[DFT (LDA)] ordered Nb0.75Ta0.25O2 [No. 65]: density of states within about 0.4 eV of the Fermi level = 0.475 states/eV per atom
[DFT-PBE] ordered NiGe0.5Si0.5 [No. 11], (001)-plane biaxial strain: -1%: density of states within about 0.4 eV of the Fermi level = 0.292 states/eV per atom
[DFT-PBEsol] pyrite-type RuO2: density of states within about 0.4 eV of the Fermi level = 0.484 states/eV per atom, energy relative to the rutile structure = 44.03 meV/atom
[DFT-PBEsol] Sr3Nb2SnO9 [No. 164]: density of states within about 0.4 eV of the Fermi level = 0.272 states/eV per atom